Simulation summary

r2SCAN+rVV10 with HSE06 band edges predicts that the Se_i defect in ordered Mg0.75Hg0.25Se (Pmn21) (remark: further charges may be stable) has a luminescence band width at 300 K for capture of an electron by the defect with charge +2 of 0.62 eV.

r2SCAN with HSE06 band edges gives the Li_Ca defect in Li4Ca(BO3)2 (Pnnm) (remark: further charges may be stable) a luminescence band width at 300 K for capture of an electron by the defect with charge 0 of 0.90 eV.